Within r2SCAN with HSE06 band edges, NbGa3 on diamond(001) (remark: this method failed its lab check) is found to have an n-type Schottky barrier height of 3.80 eV and a p-type Schottky barrier height of 1.50 eV.

Within r2SCAN+rVV10 with HSE06 band edges, aluminum tetraoxycarbide (110) (Cmc2_1) with a scandium trialuminide (111) (Pm-3m) overlayer (remark: this method failed a lab check: a barrier's change between two metals on one substrate) is found to have an n-type Schottky barrier height of 2.16 eV and a p-type Schottky barrier height of 3.05 eV.

an amorphous Al0.5La0.5O1.29N0.14 gate dielectric on gallium nitride was studied in r²SCAN (remark: a learned potential made the glass), where its dielectric film density equals 4.866 g cm⁻³ and its insulator's high-frequency relative permittivity ε∞ equals 3.644.

Within r2SCAN+rVV10 with HSE06 band edges, RbErS2(10-14) (R-3m) with a platinum diselenide (0001) (P-3m1) overlayer (remark: this method failed a lab check: a barrier's change between two metals on one substrate; 4f levels left out) is found to have an n-type Schottky barrier height of 2.32 eV and a p-type Schottky barrier height of 0.84 eV.

an indium fluoride (01-12) (R-3c)/zinc orthostannate (011) (Imma) [spinel (111)] junction was studied in r2SCAN+rVV10, where its W_sep equals 1.95 J/m², its minimum interfacial distance equals 1.97 Å and its interface dipole (ID) equals 0.33 eV.

Within r²SCAN, crystalline Cu3Ni on amorphous ZrO2 with 2 O/nm² between them (remark: a learned potential made the glass; this method failed its lab check) is found to have an EWF of 4.947 eV.

Within r²SCAN, Sn_(Ge,Si) at the PtSi(110)/Si0.5Ge0.5(111) interface (areal density 0.63 × 10¹⁴ cm⁻²) (remark: an idealized interface; this method failed its lab check) is found to have an interface segregation energy with respect to a bulk-like site in Si0.5Ge0.5 of -0.45 eV and an interface segregation energy with respect to a bulk-like site in PtSi of -0.83 eV.

Within r2SCAN+rVV10 with HSE06 band edges, Fd-3m YPt2(111) on Pmn21 Te2SO7(110) (remark: this method failed a lab check: a barrier's change between two metals on one substrate) is found to have an n-type Schottky barrier height of 1.25 eV and a p-type Schottky barrier height of 3.58 eV.

the trivanadium silicide/aluminum antimonide (110) metal-semiconductor junction was studied in r²SCAN, where its interface energy equals 1.22 J/m².

the molybdenum/zinc telluride (110) metal-semiconductor junction was studied in r²SCAN, where its interface energy equals 1.66 J/m².

Within r2SCAN+rVV10 with HSE06 band edges, SiC2N4(100) (Pn-3m) with a tellurium dioxide (101) (P4_12_12) overlayer is found to have a valence band offset of TeO2 with respect to SiC2N4 of -0.26 eV and a conduction band offset of TeO2 with respect to SiC2N4 of -1.69 eV.

the YGa2/4H-SiC(0001) metal-semiconductor junction was studied in r2SCAN with HSE06 band edges (remark: this method failed its lab check), where its n-type Schottky barrier height equals 1.29 eV and its p-type Schottky barrier height equals 1.84 eV.

the cadmium/6H-SiC(0001) metal-semiconductor junction was studied in r²SCAN, where its interface energy equals 1.65 J/m².

Within a dielectric-dependent hybrid+SOC, KNbxSb1−xO3 (x = 0.75)/barium titanate, pseudomorphic on SrTiO3(001) (remark: this method failed a lab check: barrier for electrons) is found to have a conduction band offset of BaTiO3 with respect to KNb0.75Sb0.25O3 of 0.549 eV.

Within r2SCAN+rVV10 with dielectric-dependent hybrid r2SCAN band edges, indium arsenide (100) (F-43m) with an indium phosphide (100) (F-43m) overlayer, coincidence cell 4 is found to have a valence band offset of InP with respect to InAs of -0.41 eV.

Within r2SCAN+rVV10 with HSE06 band edges, ceria(111) (Fm-3m) with an InGaO3(0001) (P6_3/mmc) overlayer is found to have a valence band offset of InGaO3 with respect to CeO2 of -0.41 eV and a conduction band offset of InGaO3 with respect to CeO2 of -0.59 eV.

a potassium triselenide (110) (Cmc2_1)/RbDyS2(10-14) (R-3m) junction was studied in r2SCAN+rVV10, where its W_sep equals 0.29 J/m², its minimum interfacial distance equals 2.97 Å and its interface dipole (ID) equals -0.09 eV.

germanium nitride (10-10) (P31c) with a chromium aluminum carbide (0001) (P6_3/mmc) overlayer was studied in r2SCAN+rVV10 with HSE06 band edges (remark: this method failed a lab check: a barrier's change between two metals on one substrate), where its n-type Schottky barrier height equals 1.08 eV and its p-type Schottky barrier height equals 2.74 eV.

Pm-3m Ti3InN(100) on Fm-3m NbC(100) was studied in r2SCAN+rVV10, where its W_sep equals 3.02 J/m², its minimum interfacial distance equals 2.09 Å and its work function of Ti3InN minus that of NbC equals -0.05 eV.

Within r²SCAN, the titanium diantimonide/gallium antimonide (100) metal-semiconductor junction is found to have an interface energy of 0.77 J/m².

P63/mmc Zr(10-10) on P21 HfZrO4(001) [ferroelectric hafnia (100)] was studied in r2SCAN+rVV10 (remark: this method failed a lab check: work of separation), where its W_sep equals 2.64 J/m².

Within r2SCAN+rVV10, the interface between copper(111) and gallium nitride (11−20) (remark: this method failed its lab check) is found to have a W_sep of 1.82 J/m², a work of adhesion (capped at twice the metal surface energy) of 1.82 J/m² and a θc of 91 °.

the In2Se3-oct/germanium monohydride vdW heterojunction was studied in r2SCAN+rVV10 (remark: unreliable, as it has next to no gap), where its binding energy per unit area equals 8.62 meV/Å^2, its d_interlayer equals 2.677 Å and its interfacial dipole shift equals 0.515 eV.

Within r2SCAN+rVV10, an iron carbide (010) (Pnma)/ditantalum nitride (0001) (P-31m) junction is found to have a W_sep of 5.23 J/m², a minimum interfacial distance of 2.12 Å and a work function of Fe3C minus that of Ta2N of -0.69 eV.